r2SCAN molecular dynamics gives the recoil ejection of AlF from the surface of (100)-oriented aluminum with 12.6 × 10¹⁴ fluorine atoms/cm² added to its bare surface (kick along the outward normal to the group AlF as a whole with ligands that it shared with its neighbours, which has 5 Al-F, 2 Al-Al and 1 F-Al bonds to the surface and whose Al lies 1.16 Å below the highest atom, 1.27 nm² cell at 0 K) (remark: not checked against measurements) a residual outward E_trans of escaped AlF (est., E_recoil = 13.35 eV) of 0.18 eV and a residual outward E_trans of escaped AlF (est., E_recoil = 13.88 eV) of 1.84 eV.